Simulation summary

According to r2SCANh, of the electrons alone, at long wavelengths, SnTi2O6 in P-31m has a double refraction of 0.244 and a refractive index (RI) of 2.289.